First-principles data

monoclinic HfO₂, Ca_{Hf}-V_{O} complex, charge +1, spin 1/2, on the O site with 3 Hf at a mean 2.08 Å, about C1 symmetry, nucleus: O with 4 Hf at 2.14 to 2.24 Å, 2.71 Å from the atom with the most spin
functional: HSE06
remark: this charge is never the stable one
l = 1 component of the spin population in the atom's PAW sphere: 0.018 electrons

sapphire (Al₂O₃), Cd_{Al}, charge +1, spin 1, about C3 symmetry, nucleus: O with 3 Al at 1.84 to 1.96 Å and 1 Cd at 2.04 Å, 2.8 Å from the atom with the most spin, mean of 3 alike
functional: HSE06
l = 1 component of the spin population in the atom's PAW sphere: 0.202 electrons